Simulation summary

Nb4Rh4AsP3 (space group Pm, monoclinic); PBEsol; longitudinal speed of sound in a polycrystal 6.322 km/s; transverse speed of sound in a polycrystal 3.144 km/s; elastic Debye temperature 433.4 K
tetragonal dimagnesium titanate, substitutional molybdenum impurity at the titanium site (MoTi), 1-in-4 replacement; PBEsol+DMFT; largest lasting moment of a d shell in the paramagnet 1.769 μB; largest instantaneous moment of a d shell 2.136 μB
UPO4Cl (space group Cmcm), (001) surface, 7.0 Å film; SevenNet-l3i5 (machine-learned potential); surface energy 0.34 J/m²
(11-20) MgHfAs2 surface (space group R-3m, rhombohedral), d_slab = 7.6 Å; HISS+SOC; calculated smallest direct gap 1.012 eV